DFT results

Compound	Space group	System	Functional	Remark	Substitution energy E_sub [eV]
Mg₃Zn₃S₅Se	No. 156	Sb incorporated on the Zn sublattice (Sb(Zn)) (site 1 of 3), substitution level 1/12	PET-OMat-S+D3(BJ) (machine-learned potential)	-	2.91
rock salt zirconium carbide	No. 225	O incorporated on the C sublattice (O(C)), substitution level 1/16	PBEsol	-	-4.65
Hf₄TaS₆Te₄	No. 164	I incorporated on the Te sublattice (I(Te)) (site 2 of 2), substitution level 1/16	r2SCAN+rVV10	doubtful: it includes the strain energy of another functional's geometry	-0.21
CdZnSSe	R3m	Ag substituting for Zn, 1 in 7	PBE+D3(BJ)	doubtful: it includes the strain energy of another functional's geometry	1.70